Simulation summary

- silanol-terminated SiO2 (α-cristobalite, (101) face) with 4.9 single ≡Si–OH sites per nm², O atom (in C4H12NO3Si; bonded to 2 O) of the adsorbed product of the step O-SiMe2(NMe2)* + O3 → O-SiMe(NMe2)(CH2-OOOH)* (earlier: SiMe2(NMe2)2 binds at O-H and loses NMe2 as HNMe2), adsorbed at a surface density of 0.61 × 10¹⁴ per cm²: HSE06 ΔSCF on r2SCAN+rVV10 geometries (remark: not checked against measurements; the product may have lower forms; less sure, as electrons probably drifted into a level that the hole pulls down) core-level O 1s binding-energy shift (relative to O bonded to 2 O in gaseous O3) -7.06 eV
- single adatom of Co on the Mo(110) substrate capped with one pseudomorphic Pd layer: RPBE (remark: the same calculation in r2SCAN+rVV10 missed its lab check on metal adatoms; the added element's arrangement is assumed) E_ad, free-atom reference (negative for exothermic adsorption) -2.463 eV
- TaSi2 [P6222, #180], random vacancies on the Ta sublattice, 12.2 defects per 100 lattice sites, i.e. 37% of the Ta sublattice: LDA on PBEsol geometries N(E_F) 0.35 states/(eV atom)
- surface step CCCHCHCHCC* + O* → CCCHCCHCC* + OH* on the (10-15) face of ruthenium: RPBE//rev-vdW-DF2 (remark: not checked against measurements) reaction energy for separately adsorbed reactants and products 0.63 eV
- amorphous In-Ga-Zn oxide (In:Ga:Zn = 4:2:3), O atom (bonded to 2 In and 1 Ga at 1.83 to 2.18 Å), defect-free, quenched sample 2: r2SCAN with semicore states (remark: such values missed their lab check; a learned potential made the glass; the sign means little, as η is near 1) ¹⁷O quadrupole coupling constant (C_Q) -5.26 MHz
- InGaZnO4 (amorphous, low density, 5.53 g/cm³), Ga atom (bonded to 4 O; 3.74 Å from the defect) at an O vacancy holding one H (charge +1; as H on metal; the missing O was bonded to 1 Ga and 2 Zn; nearest metals Ga at 1.7 Å, Zn at 2.0 Å, Ga at 3.0 Å, Zn at 3.1 Å and Ga at 3.7 Å): LAK on r2SCAN geometries (remark: such values missed their lab check; a learned potential made the glass; the sign means little, as η is near 1) C_Q(⁷¹Ga) -12.5 MHz
- HfO2 [Pca21, #29], O-vacancy-assisted migration of O-site N, path: the lowest for long-range travel along one line, charge +1: DFT-r2SCAN (remark: not checked against measurements) E_m 1.25 eV
- SiC [P63mc], interstitial Ni at the C core of the basal 90° Shockley partial, 4H polytype, Burgers vector 1/3⟨1-100⟩, line along ⟨11-20⟩, glide plane (0001), core structure: glide set, with the double-period reconstruction, one defect per 12.3 Å of line: DFT-r2SCAN d_NN(Ni), bulk, q = 0 1.98 Å, q_Löwdin(Ni), bulk, defect charge 0 0.68 e, V_rel in bulk (charge state 0) 8.6 Å3
- gaseous Si(iPr)Cl2, name: dichloro(isopropyl)silicon: ωB97M-V without VV10//ωB97X-D3(BJ) (remark: not checked against measurements) rotationally averaged electronic polarisability in the static limit 14.1 Å3
- hydroxylated hexagonal La2O3(0001), with 10.0 OH per nm², C atom (in C2H5S; bonded to 2 H, C and S) of reacted EtSH (split into C2H5S (on La) and H (on O)), coverage 0.83 per nm²: r2SCAN+rVV10 (remark: one of several forms of this termination; the surface is metastable, as it has a lower form; other products may be lower) bond length d(C-H) 1.09 Å, bonded C–C distance 1.52 Å, bond length d(C-S) 1.83 Å, vertical offset Δz from the highest non-H atom of the pre-adsorption surface 2.4 Å
- F-doped silicon oxide (SiOF) with 7 at.% F (amorphous Si36F8O68 model), one HF molecule, at the bottleneck of one simulation cell, within a ring of 7 Si and 7 O, centered 2.06 Å from the nearest atom of the unperturbed glass, shortest contact H···O 1.77 Å: rev-vdW-DF2 on r2SCAN+rVV10 geometries (remark: not checked against measurements; the glass is a bond-switching model) gas permeation barrier, taken as the maximum insertion energy along the easiest path through the glass with respect to the free gas 0.04 eV, diffusion energy barrier ΔE_diff (top of the easiest pathway through the glass, with the lowest-energy site as zero) 0.46 eV
- oxidative addition reaction Rh(acac)(CO) + SiH4 → RhH(SiH3)(acac)(CO) in the gas phase, acac: acetylacetonate: ωB97X-D3(BJ) (remark: the bond is only partly broken in the product) Si···H separation in the product after cleavage of this bond 1.94 Å, residual Si···H Mayer bond order in the product after cleavage of that bond 0.27, distance between the newly bonded Rh and Si atoms in the product 2.29 Å, BO_Mayer(Rh–Si) of the new bond in the product 0.93, distance between the newly bonded Rh and H atoms in the product 1.57 Å, BO_Mayer(Rh–H) of the new bond in the product 0.70
- gaseous NiF, name: nickel monofluoride: ωB97M-V//ωB97X-D3(BJ) (remark: a ground state's spin is unsure; an electronic state is unsure; not a one-electron transition, so may not be a spectrum's first strong band) energy of the relaxed anion relative to the anion at the neutral geometry -0.16 eV
- bare Cu(111), tetrakis(dimethylamido)hafnium adsorbed on a full inhibitor layer of 2,2,6,6-tetramethyl-3,5-heptanedione (enol) (bound by Hthd → C11H19O2* + ½ H2; 1.3 per nm²), 1.48 nm² cell: r2SCAN+rVV10 (remark: the inhibitors move aside, over an unknown barrier) shortest adsorbate–surface H–Cu distance (H of the adsorbate, Cu of the surface) 2.25 Å, height of the precursor's Hf relative to the undisturbed layer's topmost non-H atom 0.6 Å, sum of the Bader net atomic charges over the adsorbed molecule -0.01 e
- ZrSi [Cmcm, #63], migration of a lattice Si atom into a neighboring V_Si site, jump vector (0, 0, -1) in fractional coordinates, jump length 3.76 Å: LAK + a wind-force scattering model (remark: the same calculation in r2SCAN missed its lab check; its sign is often wrong in transition metals) electromigration wind-force coefficient K, Z*_wind × ρ, with j parallel to the jump vector (negative = force in the direction of electron flow) 221 μΩ cm
- free pair of neutral gallium and tantalum atoms, b = 0 trajectory on the lowest electronic state found, as a function of relative translational energy: scalar-relativistic MP2 (remark: not checked against measurements; lacks spin-orbit coupling, which matters here) classical turning point at 30 eV 1.381 Å, classical turning point at 100 eV 1.110 Å